Task: estimate the HISS result for hydrogen interstitial (H_i) in a-In-Ga-Zn-O with In:Ga:Zn = 3:1:2 (N = 168 atoms, sample 7, EF − E_CBM = 0, with respect to ½H2) (remark: a learned potential made the glass; not checked against measurements; includes a lasting rearrangement of the glass).
Answer: formation energy at the most stable site (charge -1, as a hydroxyl beside two trapped electrons) -0.32 eV

Task: estimate the ωB97M-V without VV10//ωB97X-D3(BJ) result for gaseous Rh(OMe) (name: methoxorhodium) (remark: not checked against measurements).
Answer: mean static electronic polarizability 7.76 Å³

Q: What does r²SCAN+rVV10//rev-vdW-DF2 give for TiBr2 [P-3m1, no. 164] (remark: has imaginary modes; open d shells are described poorly without a U; only collinear orders in a small cell were searched)?
A: The net magnetic moment per formula unit is 2 μB and the largest atomic moment is 1.71 μB.

Q: What does rev-vdW-DF2 give for the dissociation step cyclo[CH(SiCl3)CHCHCHCH]_ads → Cp_ads + SiCl3_ads on a δ-Ni2Si(100) slab terminated by Ni (bulk cell axes b < a < c) (remark: this method missed its lab check)?
A: The activation barrier from the adsorbed reactant is 1.20 eV and the energy of the transition state relative to the gas-phase reactant is -1.01 eV.

Q: What does ωB97M-V//ωB97X-D3(BJ) give for gaseous YMe2(OH) (name: hydroxodimethylyttrium)?
A: The change in the cation's energy on relaxing from the neutral's geometry is -0.69 eV and the change in the anion's energy on relaxing from the neutral's geometry is -0.18 eV.

Task: estimate the optB88-vdW//r²SCAN+rVV10 result for the reaction [C6H17N2Si]* + Ru(EtCp)2 → EtCp* + [C6H17N2Si]Ru(EtCp)* (Ru(EtCp)2 = bis(ethylcyclopentadienyl)ruthenium) at a full inhibitor layer of bis(dimethylamino)dimethylsilane (bound by SiMe2(NMe2)2 → SiC6H17N2* + ½ H2; 1.9 per nm²) on pristine Ru(0001) (surface cell area 1.57 nm²) (remark: not checked against measurements; a structure isn't fully relaxed; from a constrained structure, not a true saddle).
Answer: transition-state energy (relative to the separated reactants) 3.88 eV and activation barrier (from the adsorbed state) 4.79 eV

Q: What does rev-vdW-DF2 give for the band of the rock of GeH3 bonded to Ge (2 modes per cell) at the reacting site after the step GeH4(g) → GeH3* + H* (at neighbouring atoms of two dimers in one row (bare Si and bare Ge)) on clean (2 × 1) Si(001) surface (2.4 nm² surface cell) (remark: not checked against measurements; the product may have lower forms)?
A: The infrared intensity (per cell, field normal to the surface) is 0.5 km/mol.

Task: estimate the DD-PBE0 on HSE06 geometries result for the As_Si–C_Si center in α-quartz SiO2 (charge 0, spin 1/2, about C1 symmetry, nucleus: As with 4 O at 1.73 to 1.90 Å, part of the defect and with the most spin) (remark: this charge is never the stable one; the isotropic part lacks core polarization).
Answer: isotropic ⁷⁵As hyperfine coupling a 4035 MHz and axial ⁷⁵As hyperfine coupling b (A∥ = a + 2b) 99.0 MHz